Crystal & Space group & Functional & Remark & Result \\
\hline
AmFeLaKO6 & F-43m & r2SCAN+U & - & calculated least direct gap 0.96 eV; calculated band gap with spin-orbit coupling 0.96 eV \\
C4H10N4O2 & P21/c & HSE06 & - & calculated least direct gap 5.88 eV; calculated band gap with spin-orbit coupling 5.76 eV \\
Rb2CaSe2O6 & R-3m & HSE06 & - & calculated least direct gap 5.29 eV; calculated band gap with spin-orbit coupling 5.06 eV \\
lead cobalt plutonium oxide Pb2CoPuO8 & P2/m & HSE06 & - & calculated least direct gap 2.48 eV \\
lutetium yttrium oxide LuY15O24 & C2 & HSE06 & - & calculated least direct gap 5.66 eV; calculated band gap with spin-orbit coupling 5.61 eV; calculated least direct gap with spin-orbit coupling 5.64 eV \\
rubidium neptunium tin bromide RbNpSn2Br8 & P2/m & HSE06 & - & calculated least direct gap 2.84 eV \\
Rb5ErMo4O16 & P2/c & HSE06 & 4f levels left out & calculated least direct gap 5.62 eV \\
CuYTeS & P21/c & r²SCAN & - & calculated least direct gap 0.71 eV; calculated band gap with spin-orbit coupling 0.60 eV \\
potassium lanthanum titanium sulfide K3La3TiS8 & R-3m & r2SCAN+rVV10 & - & calculated least direct gap 1.79 eV \\
K5OBr2Cl & Immm & HSE06 & - & calculated least direct gap 2.48 eV; calculated band gap with spin-orbit coupling 2.48 eV \\
HoTbSi2O7 & C2 & HSE06 & 4f levels left out & calculated least direct gap 6.52 eV \\
MgSO3 & R-3 & HSE06 & - & calculated least direct gap 6.46 eV; calculated band gap with spin-orbit coupling 6.44 eV \\